Q: What does r²SCAN give for triclinic Gd$_2$Ge$_2$O$_7$ (space group #2)?
A: The incompressibility is 119 GPa.

Q: What does r²SCAN give for tetragonal GeMn$_3$N (space group #140)?
A: The incompressibility is 104 GPa.

Q: What does r²SCAN give for hexagonal Al$_2$RuZr$_6$ (space group #189)?
A: The incompressibility is 111 GPa.

Q: What does r²SCAN give for orthorhombic Al$_4$Si$_9$Sr$_7$ (space group #42)?
A: The incompressibility is 51 GPa.

Q: What does r²SCAN give for Sc6Ru5Ga (space group Immm)?
A: The incompressibility is 140 GPa.

Task: estimate the r²SCAN result for Sc3IrIn3Ge2 (space group P-62m).
Answer: incompressibility 99 GPa

Task: estimate the r²SCAN result for orthorhombic BCU (space group #63).
Answer: incompressibility 187 GPa

Task: estimate the r²SCAN result for monoclinic AgGeIrO$_6$ (space group #15).
Answer: incompressibility 113 GPa

Q: What does r²SCAN give for hexagonal Ag$_3$CaGa$_2$ (space group #191)?
A: The incompressibility is 74 GPa.

Task: estimate the r2SCAN+rVV10 result for tetragonal Cu$_3$SiTe$_4$ (space group #121).
Answer: incompressibility 64 GPa

Task: estimate the r2SCAN+rVV10 result for orthorhombic As$_3$In$_5$Se$_3$ (space group #25).
Answer: incompressibility 39 GPa

Task: estimate the r2SCAN+rVV10 result for tetragonal CaLa$_5$Se$_8$ (space group #82).
Answer: incompressibility 66 GPa

Q: What does r²SCAN give for trigonal HfNTi (space group #156)?
A: The incompressibility is 174 GPa.

Task: estimate the r²SCAN result for monoclinic Ca$_2$GaPt$_2$Zn$_3$ (space group #8).
Answer: incompressibility 54 GPa

Q: What does r²SCAN give for Zr3Ru2RhGa3 (space group P-62m)?
A: The incompressibility is 164 GPa.

Q: What does r2SCAN+U give for monoclinic Ag$_2$Mn$_3$O$_{12}$V$_3$ (space group #15)?
A: The incompressibility is 105 GPa.

Q: What does r²SCAN give for tetragonal AlNi$_3$Pt$_4$ (space group #139)?
A: The incompressibility is 222 GPa.

Q: What does r²SCAN give for Mn8Ge (space group Fmmm)?
A: The incompressibility is 81 GPa.

Task: estimate the r²SCAN result for tetragonal PdPt$_2$Zr (space group #123).
Answer: incompressibility 223 GPa

Q: What does r²SCAN give for tetragonal InO$_6$PdTa (space group #102)?
A: The incompressibility is 217 GPa.

Task: estimate the r²SCAN result for hexagonal As$_3$Rh$_6$ScSi (space group #187).
Answer: incompressibility 208 GPa

Q: What does r2SCAN+rVV10 give for cubic InRh$_4$Te$_8$ (space group #216)?
A: The incompressibility is 55 GPa.

Task: estimate the r²SCAN result for Mn5Sb (space group Cmmm).
Answer: incompressibility 67 GPa

Task: estimate the r²SCAN result for orthorhombic Ag$_2$Mg (space group #63).
Answer: incompressibility 81 GPa